[r2SCAN meta-GGA] Zr_Al at the Σ5 (310)[001] STGB of CsCl-type RhAl, most favorable segregation site, 1 solute per 0.84 nm²: shortest Zr-Rh distance from the solute = 2.73 Å, shortest Zr-Al distance from the solute = 3.03 Å, Voronoi volume of the Zr solute = 16.5 Å³